DFT (r2SCAN) predicts that Nb8Ni3Ru (C2/m) has a density of states within about 0.4 eV of the Fermi level of 0.956 states/eV per atom.

OFR2 gives trigonal B4Al2PSb5 (P3m1, no. 156) a density of states within about 0.4 eV of the Fermi level of 0.126 states/eV per atom.

AM05 gives Sc3ZnC (Pm-3m) a density of states within about 0.4 eV of the Fermi level of 0.987 states/eV per atom.

rev-vdW-DF2 gives orthorhombic Ag2Cu2Al7In (Fmm2, no. 42) a density of states within about 0.4 eV of the Fermi level of 0.280 states/eV per atom.

BEEF-vdW gives trigonal Ti2Mo2S5Se3 (P3m1, no. 156) ([11-20]–[1-100] shear strain: +2.25%) a density of states within about 0.4 eV of the Fermi level of 0.279 states/eV per atom.

HISS gives tetragonal BaCa2LaNi (P4/mmm, no. 123) a density of states within about 0.4 eV of the Fermi level of 0.692 states/eV per atom and a highest zone-centre vibration of the computed cell of 173.0 cm⁻¹.

DFT (r2SCAN) predicts that L12 TiPt3 (Pm-3m, no. 221) has a density of states within about 0.4 eV of the Fermi level of 0.661 states/eV per atom.

optB88-vdW gives orthorhombic Nb3CuAu2Zn6 (Cmmm, no. 65) a density of states within about 0.4 eV of the Fermi level of 0.411 states/eV per atom.

r²SCAN+rVV10 gives Ta2CrRh9 (P-3m1) a density of states within about 0.4 eV of the Fermi level of 0.791 states/eV per atom, a spin polarisation near the Fermi level of 22.71 % and a largest spin moment on one atom of 2.842 μB.

SG4 gives orthorhombic LuIn2S4 (Imma, no. 74) a density of states within about 0.4 eV of the Fermi level of 0.337 states/eV per atom.

rSCAN predicts that orthorhombic BaPtGaSn2 (Fmm2, no. 42) has a density of states within about 0.4 eV of the Fermi level of 0.347 states/eV per atom.

hybrid DFT (HSE06) predicts that orthorhombic MgTiAg4 (Cmmm, no. 65) has a density of states within about 0.4 eV of the Fermi level of 0.350 states/eV per atom.

DFT (r2SCAN) gives orthorhombic Sc3CoPd2Ag3Zn3 (Imm2, no. 44) a density of states within about 0.4 eV of the Fermi level of 0.501 states/eV per atom, a spin polarisation near the Fermi level of 0.77 %, a highest zone-centre vibration of the computed cell of 243.6 cm⁻¹, a largest spin moment on one atom of 1.672 μB and an energy of mixing from ScPdAgZn and ScCoAgZn in the F-43m structure of -2.879 meV/atom.

optB86b-vdW predicts that orthorhombic Ta3Pt2 (Fmmm, no. 69) has a density of states within about 0.4 eV of the Fermi level of 0.764 states/eV per atom.

DFT (r2SCAN) predicts that tetragonal YZr2Rh3 (P4/mmm, no. 123) has a density of states within about 0.4 eV of the Fermi level of 0.770 states/eV per atom.

WC gives rock-salt HfC (Fm-3m) a density of states within about 0.4 eV of the Fermi level of 0.148 states/eV per atom.

DFT (PBEsol) gives monoclinic BaO4 (C2/c, no. 15) a density of states within about 0.4 eV of the Fermi level of 1.069 states/eV per atom, a shear modulus (Hill average) of 14.34 GPa, a Young's modulus (Hill average) of 39.56 GPa, a Poisson's ratio (Hill average) of 0.380, a longitudinal speed of sound in a polycrystal of 3.894 km/s and a transverse speed of sound in a polycrystal of 1.715 km/s.

MS1 predicts that monoclinic Sc2BiS (C2/m, no. 12) has a density of states within about 0.4 eV of the Fermi level of 0.481 states/eV per atom.

DFT-LDA gives orthorhombic Y2Rh4AlGa3 (Amm2, no. 38) a density of states within about 0.4 eV of the Fermi level of 0.484 states/eV per atom.

vdW-DF-C09 gives tetragonal Ti8Fe2ZnCd (I4/mmm, no. 139) a density of states within about 0.4 eV of the Fermi level of 0.796 states/eV per atom.

rVV10 gives Hf3ZrSe5Te3 (P3m1) (on the lattice of Hf3TiSe5Te3) a density of states within about 0.4 eV of the Fermi level of 0.260 states/eV per atom.

WC gives hexagonal Ti3Mo3Ge2Si (P-62m, no. 189) a density of states within about 0.4 eV of the Fermi level of 0.791 states/eV per atom.

DFT (r2SCAN) gives orthorhombic Ta6TeS3 (Amm2, no. 38) a density of states within about 0.4 eV of the Fermi level of 0.530 states/eV per atom.

rMS-RPBEl gives orthorhombic In7N3As3Sb (Imm2, no. 44) (under uniaxial strain of -1.6% in the [001] direction) a density of states within about 0.4 eV of the Fermi level of 0.139 states/eV per atom.